[PBEsol on HSE06 geometries] wurtzite AlN (space group P63mc), Ca on Al's site next to Hf on Al's site, charge -1, spin 1/2, about C1 symmetry, nucleus: Al with 4 N at 1.81 to 1.90 Å, 3.29 Å from the atom with the most spin (remark: the isotropic part lacks core polarization): isotropic ²⁷Al hyperfine coupling a = 42.1 MHz, axial ²⁷Al hyperfine coupling b (A∥ = a + 2b) = 1.36 MHz